Calculations on Hf2MnGa2 (space group C2/m) with r2SCAN meta-GGA yield a magnetic moment of 0.00 μB per atom. Calculations on monoclinic C2H5ClCuO4 (space group P2_1/c) with r2SCAN+rVV10 yield a magnetic moment of 0.08 μB per atom. With r2SCAN+U, we obtain for monoclinic Ca2Fe(BO3)2 (space group C2/m) a magnetic moment of 0.00 μB per atom. With r2SCAN+U, we obtain for rhombohedral MgCr3(SO4)6 (space group R3) a magnetic moment of 0.24 μB per atom. With r2SCAN meta-GGA, we obtain for orthorhombic Fe2Rh5Ga (space group Pbam) a magnetic moment of 1.21 μB per atom. With r2SCAN meta-GGA, we obtain for cubic MnFeSi2 (space group Fm-3m) a magnetic moment of 0.12 μB per atom. With r2SCAN meta-GGA, we obtain for tetragonal GdCo2Si2 (space group I4/mmm) a magnetic moment of 0.00 μB per atom. Calculations on rhombohedral ZnMn(CO3)2 (space group R-3) with r2SCAN+U yield a magnetic moment of 0.00 μB per atom. With r2SCAN meta-GGA, we obtain for monoclinic Co2FeSe4 (space group Cm) a magnetic moment of 0.00 μB per atom. Calculations on tetragonal LaCo2Sb2 (space group P4/nmm) with r2SCAN meta-GGA yield a magnetic moment of 0.18 μB per atom. With r2SCAN meta-GGA, we obtain for tetragonal La6MgGa (space group I4/mmm) a magnetic moment of 0.00 μB per atom. With r2SCAN meta-GGA, we obtain for CrRhPt (space group C2/m) a magnetic moment of 0.00 μB per atom. With r2SCAN meta-GGA, we obtain for La6PdAg (space group I4/mmm) a magnetic moment of 0.00 μB per atom. Calculations on monoclinic PuS2Cl2 (space group C2/m) with r2SCAN+rVV10 yield a magnetic moment of 0.00 μB per atom. Calculations on triclinic C22H32Cl2Cu2N6O10 (space group P-1) with r2SCAN+rVV10 yield a magnetic moment of 0.00 μB per atom. Calculations on CuSeO4 (space group C2221) with r2SCAN+U yield a magnetic moment of 0.17 μB per atom.